{"formula": "Sc₃BC₃(110) surface", "sg": "P4/mmm, #123", "case": "4.7 Å slab", "xc": "DFT-r2SCAN", "E_vac − E_CBM [eV]": 3.44}
{"formula": "MgCdSeTe(11-20) surface", "sg": "R3m, #160", "case": "11.0 Å slab", "xc": "DFT-r2SCAN", "E_vac − E_CBM [eV]": 3.53}
{"formula": "BaPbCl4", "sg": "P4/mmm", "case": "(101) surface, 16.3 Å film", "xc": "DFT-PBEsol", "E_vac − E_CBM [eV]": 3.79}
{"formula": "alpha-lithium oxide(311) surface", "case": "18.0 Å slab", "xc": "r²SCAN+D3(BJ)-ATM", "E_vac − E_CBM [eV]": 1.22}
{"formula": "PtTe", "case": "(101)-oriented film, roughly 14 Å in thickness, outermost Te sites occupied by S", "xc": "DFT-PBEsol", "E_vac − E_CBM [eV]": 5.26}
{"formula": "TiPtSe₄", "sg": "C2/m, #12", "case": "free-standing 2D crystal, 3-layer", "xc": "r²SCAN+rVV10+SOC", "E_vac − E_CBM [eV]": 4.91}
{"formula": "Cd₂HgSSe₂(11-20) surface", "sg": "P3m1, #156", "case": "8.5 Å slab", "xc": "r²SCAN+SOC", "E_vac − E_CBM [eV]": 4.40}
{"formula": "In₃AsSSe₂(100) surface", "sg": "Pmn2₁, #31", "case": "4.1 Å slab", "xc": "DFT-PBEsol", "E_vac − E_CBM [eV]": 3.80}
{"formula": "Cd6S2Se3Te", "sg": "P31m", "case": "(10-10) surface, 6.4 Å film", "xc": "DFT-HSE06", "E_vac − E_CBM [eV]": 3.61}
{"formula": "SnPt₂O₆", "case": "neutral vacancy on the O sublattice (next to 3 Pt) in a sheet, 27-site supercell", "xc": "DFT-HSE06", "remark": "doubtful", "E_vac − E_CBM [eV]": 5.66}
{"formula": "TlInF₃(100) surface", "sg": "I4/mmm, #139", "case": "8.6 Å slab", "xc": "DFT-PBEsol", "E_vac − E_CBM [eV]": 3.32}
{"formula": "CuBiSeTe", "case": "neutral Se on the Te site in a sheet, 32-site supercell", "xc": "DFT-r2SCAN", "E_vac − E_CBM [eV]": 4.71}
{"formula": "VAlF5", "sg": "Immm", "case": "(001) surface, 3.8 Å film", "xc": "PBEsol+U", "E_vac − E_CBM [eV]": 6.11}
{"formula": "NaLiZnTe₂(11-20) surface", "sg": "P3m1, #156", "case": "13.3 Å slab", "xc": "DFT-r2SCAN", "E_vac − E_CBM [eV]": 2.98}
{"formula": "Sr2FeReO6", "sg": "I4/m", "case": "(100) surface, 5.5 Å film", "xc": "DFT-r2SCAN", "E_vac − E_CBM [eV]": 3.27}
{"formula": "PdSnS₄", "sg": "P2/m, #10", "case": "free-standing 2D crystal, 2-layer", "xc": "rVV10", "E_vac − E_CBM [eV]": 5.60}
{"formula": "Cs₂MoO₂S₂(001) surface", "sg": "C2/c, #15", "case": "4.4 Å slab", "xc": "DFT (LDA)", "E_vac − E_CBM [eV]": 2.84}
{"formula": "AcHO₂(100) surface", "sg": "P2₁, #4", "case": "12.7 Å slab", "xc": "HISS", "E_vac − E_CBM [eV]": 0.90}
{"formula": "Cs2TlVSe4", "sg": "I-42m", "case": "(001) surface, 11.5 Å film", "xc": "DFT-PBEsol", "E_vac − E_CBM [eV]": 4.14}
{"formula": "InGeS₃", "case": "neutral Ge on the S site (site 3 of 3) in a sheet, 30-site supercell", "xc": "DFT-r2SCAN", "remark": "doubtful", "E_vac − E_CBM [eV]": 4.69}
{"formula": "InGa₄PSb₄(11-20) surface", "sg": "R3m, #160", "case": "4.3 Å slab", "xc": "DFT-r2SCAN", "E_vac − E_CBM [eV]": 3.77}
{"formula": "ThCu2P2", "sg": "P-3m1", "case": "(11-20) surface, 7.9 Å film", "xc": "DFT-r2SCAN", "E_vac − E_CBM [eV]": 3.14}
{"formula": "Rb3LuF6", "sg": "C2/m", "case": "(010) surface, 13.1 Å film", "xc": "rev-vdW-DF2", "E_vac − E_CBM [eV]": 2.16}
{"formula": "Ag2PdF4", "case": "(010) film, about 9 Å thick (on the ordered crystal's own axes)", "xc": "DFT (LDA)", "E_vac − E_CBM [eV]": 5.22}